First-principles data

Crystal	Symmetry	Case	Method	Remark	E_f [eV atom⁻¹]	experimental value
In7As3Sb4	R3	-	PET-MAD-S 1.6 (machine-learned potential)	-	-0.28	-
NbAgSi2	P4/nmm	-	LDA	doubtful: it includes the strain energy of another functional's geometry	-0.31	-
Na2CdBr4	Cmmm	-	HSE06	-	-1.46	-
ordered YIn0.75Ga0.25O3	P-1	-	SCAN	doubtful: it includes the strain energy of another functional's geometry	-2.92	-
CaRuO4	I41/amd	-	PBEsol	-	-1.65	-
Cs2SnClBr5	I4mm	-	PBEsol	-	-1.46	-
Cu6S5Se	R3m	-	r2SCAN	-	-0.26	-
Bi2TeSe2	C2/m	-	vdW-DF2	doubtful: it includes the strain energy of another functional's geometry	-0.25	Bi2TeSe2 (R-3m): formation enthalpy -128 kJ/mol, or -0.265 eV/atom
ordered SrMg0.5Hg0.5As2	I-4m2	-	mBEEF	doubtful: it includes the strain energy of another functional's geometry	-0.76	-
Ir3CuAl6	P3m1	-	HSE06	doubtful: it includes the strain energy of another functional's geometry	-0.81	-
Nb3AlN	Cmcm	-	SCAN+rVV10	doubtful: it includes the strain energy of another functional's geometry	-0.79	-
MgZn2Te3	Cc	-	r2SCAN	-	-0.72	-
ordered Ba0.5Ca1.5Rh3Cu	R3m	-	r2SCAN	-	-0.31	-
Co2AgS4	Fd-3m	-	SevenNet-0 (machine-learned potential)	-	-0.35	-
V3Ru3Ga2	R3m	-	HSE06	-	-0.56	-
Hf2MoSe3Te3	P3m1	-	vdW-DF3-opt1	-	-0.82	-
MnFeHfGa2	I-4m2	-	LDA	-	-0.20	-
Al3S4	C2/m	-	LDA	-	-1.07	-
rocksalt HgSe	-	initially in the B1 phase	optB88-vdW	-	-0.07	HgSe (α, F-43m): formation enthalpy -57 kJ/mol, or -0.295 eV/atom (298.15 K, third-law evaluation, uncertainty 20, torsion-effusion vapour pressure)
LaInOSe2	P4/nmm	-	WC	doubtful: it includes the strain energy of another functional's geometry	-1.82	-
Na2LaSbSe4	P2/m	-	r2SCAN	-	-1.37	-
Cs2YbBrCl3	Cmme	-	PBEsol	-	-2.25	-
Sn5Si8C	R3m	-	PBEsol	-	0.39	-
Zn8S5Se2Te	P3m1	-	PET-OMat-S (machine-learned potential)	-	-0.72	-